DFT results

## LaOsGe3 (space group I4mm), (100) surface, 4.4 Å film
r2SCAN+D3(BJ) results
theoretical band gap: 0.00 eV

## InGa3AsSb3 (space group R3m), (11-20) surface, 10.8 Å film
r2SCAN results
theoretical band gap: 0.76 eV

## MgCd4Te5 (space group R3m), (11-20) surface, 9.2 Å film
PBEsol results
theoretical band gap: 1.61 eV

## ScMnGe (space group P4/nmm), (001) surface, 20.2 Å film
PBEsol+DMFT results
theoretical band gap: 0.00 eV

## ScAlO3 (space group P21/m), (010) surface plane, 6.5 Å thick film
HSE06 results
theoretical band gap: 4.94 eV

## InAlAsSb (space group Pmmn), (100) surface plane, 12.5 Å thick film
HISS results
theoretical band gap: 0.00 eV

## Rb2CuAuCl6 (space group I4/mmm), (100) surface plane, 3.5 Å thick film
HSE06 results
theoretical band gap: 1.76 eV

## Lu2O2Se (space group P-3m1), (11-20) surface, 7.4 Å film
r2SCAN results
theoretical band gap: 2.40 eV

## CrMoCN (space group P3m1), (11-20) surface plane, 7.0 Å thick film
HSE06 results
theoretical band gap: 0.00 eV

## RaFAt (space group P4/nmm), (101) surface plane, 8.3 Å thick film
HSE06 results
theoretical band gap: 3.24 eV

## Ta4Ga2N (space group Pbam), (100) surface, 7.2 Å film
HSE06 results
theoretical band gap: 0.00 eV

## RbInPo (space group Cmcm)
HSE03 results
theoretical band gap: 0.00 eV